Computed values

According to DFT-PBEsol, GaAl₂N₃ [I4/mmm, #139] (under biaxial strain of -2.25% in the (100) plane) (remark: doubtful) has a harmonic mean of the directional hole effective masses of 0.601 m_0.